Sr$_8$Ga$_2$Al (C2/m, monoclinic); r²SCAN; minimum Sr–Ga interatomic distance 3.22 Å; minimum Sr–Al interatomic distance 3.46 Å
ScMnFe (Imma, orthorhombic); r²SCAN; first-neighbor distance r(Mn–Mn) 2.52 Å; first-neighbor distance r(Fe–Fe) 2.53 Å; minimum Sc–Fe interatomic distance 2.97 Å
InGaHfCl$_6$ (P312, trigonal); r2SCAN+rVV10; minimum Hf–Cl interatomic distance 2.46 Å; minimum Ga–Cl interatomic distance 2.93 Å; minimum In–Cl interatomic distance 3.13 Å
AgBeF3 (C2/c); r²SCAN; minimum Be–F interatomic distance 1.51 Å; minimum Ag–F interatomic distance 2.42 Å
LaNi$_3$PdGa (P2/m, monoclinic); r²SCAN; first-neighbor distance r(Ni–Ni) 2.43 Å; minimum Ni–Ga interatomic distance 2.45 Å; minimum Pd–Ga interatomic distance 2.60 Å; minimum La–Ni interatomic distance 2.90 Å
Na$_2$CaP$_2$S$_6$·8H$_2$O (C2/c, monoclinic); r2SCAN+rVV10; minimum H–O interatomic distance 0.98 Å; minimum P–S interatomic distance 2.01 Å; minimum Na–O interatomic distance 2.33 Å; minimum Ca–O interatomic distance 2.42 Å
C12H24B2F8Na5NdO21 (R32); r2SCAN+rVV10; minimum H–O interatomic distance 0.96 Å; minimum H–C interatomic distance 1.10 Å; minimum C–O interatomic distance 1.24 Å; minimum B–F interatomic distance 1.39 Å; minimum Na–O interatomic distance 2.28 Å; minimum Nd–O interatomic distance 2.42 Å
Cu2RhGa (F-43m); r²SCAN; first-neighbor distance r(Cu–Cu) 2.54 Å; minimum Cu–Ga interatomic distance 2.54 Å; minimum Cu–Rh interatomic distance 2.54 Å
LaCuAu3 (Cmcm); r²SCAN; minimum Cu–Au interatomic distance 2.48 Å; minimum La–Au interatomic distance 3.16 Å
Cm$_2$GeCl$_2$ (P$\bar{3}$m1, trigonal); r2SCAN+rVV10; Cm–Cl nearest-neighbor distance 2.87 Å; Cm–Ge nearest-neighbor distance 2.92 Å
EuZnAsH (P3m1, trigonal); r²SCAN; minimum Zn–H interatomic distance 1.73 Å; minimum Eu–H interatomic distance 2.44 Å; minimum Zn–As interatomic distance 2.46 Å
Mg2NiSn2 (I41/amd); r²SCAN; minimum Ni–Sn interatomic distance 2.53 Å; minimum Mg–Ni interatomic distance 2.73 Å
NaYbAs$_2$O$_7$ (C2, monoclinic); r²SCAN; minimum As–O interatomic distance 1.66 Å; minimum Yb–O interatomic distance 2.18 Å; minimum Na–O interatomic distance 2.32 Å
CdSn$_2$Br$_6$ (R$\bar{3}$m, rhombohedral); r2SCAN+rVV10; minimum Cd–Br interatomic distance 2.82 Å; minimum Sn–Br interatomic distance 2.98 Å
RbCrP$_2$Se$_2$S$_5$ (C2, monoclinic); r2SCAN+rVV10; minimum P–S interatomic distance 2.02 Å; minimum P–Se interatomic distance 2.18 Å; minimum Cr–S interatomic distance 2.42 Å; minimum Rb–S interatomic distance 3.36 Å
TiRu3Ga2 (P4/mmm); r²SCAN; minimum Ru–Ga interatomic distance 2.61 Å; minimum Ti–Ru interatomic distance 2.63 Å